r2SCAN gives BHfRh2Ru (space group P4/mmm, #123) a Hf 5d electron count per atom (filled states) of 2.6, an occupied Hf 5d band center relative to the Fermi level of -3.05 eV, a Ru 4d electron count per atom (filled states) of 7.4, an occupied Ru 4d band center relative to the Fermi level of -2.67 eV, a Rh 4d electron count per atom (filled states) of 8.2 and an occupied Rh 4d band center relative to the Fermi level of -3.29 eV.
r2SCAN gives Y2MnRuSi2 (space group P-4m2) a Si 3p electron count per atom (filled states) of 3.1 and an occupied Si 3p band center relative to the Fermi level of -2.96 eV.